First-principles data

r²SCAN+SOC predicts that Cd substituting for Ga in Au5Ga2Ge2 in C2/m (1 in 6) has a N(E) within ~0.4 eV of EF of 0.333 states/eV per atom.

HSE06 hybrid DFT predicts that palladium on the germanium site in Ge1 Hf2 in I4/mcm, #140 (12.5% Pd doping) has a N(E) within ~0.4 eV of EF of 0.454 states/eV per atom.

HSE06 hybrid DFT predicts that germanium on the manganese site (next to 3 F and 3 S) in F2 Li1 Mn3 S4 in P-3m1, #164 (sublattice concentration 1/9) has a N(E) within ~0.4 eV of EF of 0.167 states/eV per atom, a spin polarization near EF of 98.82 %, a net spin magnetisation per cell of 31 μB and a highest spin magnetic moment among all atomic sites of 4.297 μB.

DFT-LDA gives a neutral platinum-on-gold antisite in Ag1 Au1 Pt2 Sc4 in R-3m, #166 (calculated in a cell of 32 atoms) a N(E) within ~0.4 eV of EF of 0.771 states/eV per atom.

r2SCAN meta-GGA gives Al1 Mn1 Ni1 Ru1 in F-43m, #216 a N(E) within ~0.4 eV of EF of 0.521 states/eV per atom, a spin polarization near EF of 74.90 % and a highest spin magnetic moment among all atomic sites of 3.485 μB.

DFT (PBEsol) predicts that La12In3Ga in P4/mmm has a N(E) within ~0.4 eV of EF of 1.205 states/eV per atom.

DFT (PBEsol) predicts that aluminum on the tantalum site in rock-salt TaC (6.25% Al doping) has a N(E) within ~0.4 eV of EF of 0.320 states/eV per atom.

HSE06 hybrid DFT gives Mg2Zr4In9Pb in Cm (middle pair) a N(E) within ~0.4 eV of EF of 0.407 states/eV per atom.

HSE06 hybrid DFT predicts that Co2Si in Pnma (remark: doubtful: it relaxed to a cell whose proportions differ from the given one's by over 8%) has a N(E) within ~0.4 eV of EF of 0.209 states/eV per atom, a spin polarization near EF of -1.97 % and a highest spin magnetic moment among all atomic sites of 1.643 μB.

SOGGA gives Ag4 Al2 Cu1 Ni1 Te8 in C2, #5 a N(E) within ~0.4 eV of EF of 0.583 states/eV per atom.

HSE06 hybrid DFT gives the neutral silver self-interstitial in Ag7 Ba3 Pd2 in C2/m, #12 (calculated in a cell of 36 atoms) a N(E) within ~0.4 eV of EF of 0.385 states/eV per atom.

DFT (PBEsol) gives Ni substituting for Fe (8-fold site) in Fe5Ge3 in P63/mcm (1 in 20) a N(E) within ~0.4 eV of EF of 0.932 states/eV per atom, a spin polarization near EF of -56.15 %, a net spin magnetisation per cell of 32.63 μB and a highest spin magnetic moment among all atomic sites of 2.036 μB.

r²SCAN-L gives a neutral bismuth-on-silver antisite (site 5 of 7) in Ag14 Au1 Bi1 in Amm2, #38 (calculated in a cell of 32 atoms) a N(E) within ~0.4 eV of EF of 0.268 states/eV per atom.

r²SCAN+D3(BJ)+SOC predicts that Al2 Au3 Ga1 in P2₁/m, #11 has a N(E) within ~0.4 eV of EF of 0.257 states/eV per atom.

r²SCAN+SOC predicts that Ba2 Ni1 Si3 in P-62m, #189 has a N(E) within ~0.4 eV of EF of 0.343 states/eV per atom.

r2SCAN meta-GGA predicts that Sc4Ru3Rh in Fmmm has a N(E) within ~0.4 eV of EF of 0.626 states/eV per atom.